[mBJ] Na2MgSe2 in Ibam (remark: doubtful): hole conductivity effective mass (directional harmonic mean) = 1.464 m_0
[DFT-PBE] GaAl2As3 in I-4m2, +2% uniaxial strain along [001]: hole conductivity effective mass (directional harmonic mean) = 0.179 m_0
[r2SCAN+rVV10] ordered In₀.₅Ga₀.₅BN₂ in P3m1: hole conductivity effective mass (directional harmonic mean) = 0.590 m_0
[DFT-PBEsol] TiMg₄SiO₈ in F-43m: hole conductivity effective mass (directional harmonic mean) = 2.165 m_0, G_Hill = 94.36 GPa, aggregate Young's modulus Y (VRH) = 239.0 GPa, elastic modulus C11 = 281.3 GPa, elastic modulus C12 = 115.4 GPa
[DFT-PBEsol] ordered SrI₀.₂₅Br₁.₇₅ in Cm (remark: doubtful): hole conductivity effective mass (directional harmonic mean) = 1.992 m_0
[DFT-r2SCAN] Ga₂YN₃ in C2/c, lattice parameters set to YSc₂N₃ values: hole conductivity effective mass (directional harmonic mean) = 0.790 m_0
[DFT-r2SCAN] ordered Cd₀.₇₅Hg₀.₂₅S in P3m1, +1% [11-20] uniaxial strain: hole conductivity effective mass (directional harmonic mean) = 0.311 m_0, E_strained − E_unstrained = 0.322 meV/atom, axial stress under uniaxial loading (tensile positive) = 0.465 GPa
[GFN1-xTB (tight binding)] ordered Ge₀.₁₂₅Si₀.₈₇₅C in P3m1, uniaxial [0001] strain of -2.25%, laterally clamped: hole conductivity effective mass (directional harmonic mean) = 0.895 m_0, E_strained − E_unstrained = 8.328 meV/atom, axial stress under uniaxial loading (tensile positive) = -10.57 GPa
[r2SCAN+rVV10] α-boron suboxide, uniaxial [1-100] strain of +1.6%, laterally clamped (remark: doubtful): hole conductivity effective mass (directional harmonic mean) = 0.499 m_0
[DFT-PBEsol] AlInO₃ in C2/m (remark: doubtful): hole conductivity effective mass (directional harmonic mean) = 0.863 m_0
[DFT (LDA)] ordered W₀.₅Mo₀.₅S₁.₅Se₀.₅, 2D form, +0.8% in-plane uniaxial strain perpendicular to the shortest lattice vector: hole conductivity effective mass (directional harmonic mean) = 2.938 m_0
[LAK] InAuK₂Cl₆ in Fm-3m (remark: doubtful): hole conductivity effective mass (directional harmonic mean) = 0.672 m_0
[r2SCAN+D3(BJ)] AlBiSe₃ in R3c: hole conductivity effective mass (directional harmonic mean) = 0.497 m_0
[PBE+D3(BJ)] Ga₄N₃Cl₃, 2D form, uniaxial ε = -2% along the shortest lattice translation: hole conductivity effective mass (directional harmonic mean) = 2.107 m_0
[DFT-r2SCAN] FeSbI in Pmn2₁: hole conductivity effective mass (directional harmonic mean) = 0.818 m_0, G_Hill = 56.32 GPa, aggregate Young's modulus Y (VRH) = 133.5 GPa, Hill-averaged Poisson ratio = 0.185, polycrystalline longitudinal sound velocity = 4.390 km/s
[revPBE] ScInN2 in P-4m2: hole conductivity effective mass (directional harmonic mean) = 1.166 m_0, G_Hill = 43.64 GPa, aggregate Young's modulus Y (VRH) = 117.0 GPa, elastic modulus C11 = 204.8 GPa, elastic modulus C12 = 59.60 GPa
[DFT (LDA)] cubic bismuth trifluoride: hole conductivity effective mass (directional harmonic mean) = 1.624 m_0
[GLLB-SC] ordered Ga₀.₅AlIn₀.₅O₃ in R3, applied [1-100]–[0001] shear of +1.5% (remark: doubtful): hole conductivity effective mass (directional harmonic mean) = 2.006 m_0
[MS2] Si2N2O in Cmc21, +1% uniaxial strain along [001]: hole conductivity effective mass (directional harmonic mean) = 2.328 m_0
[PBE+D3(BJ)] niobium pentachloride (NbCl₅) in I4/m (remark: doubtful): hole conductivity effective mass (directional harmonic mean) = 3.330 m_0
[DFT-r2SCAN] ordered Mg₀.₅Hg₀.₅S in P-4m2, lattice parameters set to CdHgS₂ values: hole conductivity effective mass (directional harmonic mean) = 0.406 m_0
[DFT-PBEsol] rutile tin dioxide in P4₂/mnm, +3% [001] uniaxial strain (remark: doubtful): hole conductivity effective mass (directional harmonic mean) = 1.388 m_0
[GFN1-xTB (tight binding)] 15R-silicon carbide in R3m, +0.5% [0001] uniaxial strain: hole conductivity effective mass (directional harmonic mean) = 1.001 m_0, E_strained − E_unstrained = 0.378 meV/atom, axial stress under uniaxial loading (tensile positive) = 2.126 GPa; vs measured: unstrained SiC (phase not stated): hole mass 1 m_e
[DFT (LDA)] PdRbCsBr₅F in Imm2 (remark: doubtful): hole conductivity effective mass (directional harmonic mean) = 1.083 m_0